Computed values

Task: estimate the WC result for LuScSi2O7 in C2 (+1.8% shear strain between [010] and [001]).
Answer: mean electron effective mass 2.00 m_e

Task: estimate the GLLB-SC result for Ga2AlAs3 in Imm2 (under biaxial strain of -1% in the (001) plane).
Answer: mean electron effective mass 0.09 m_e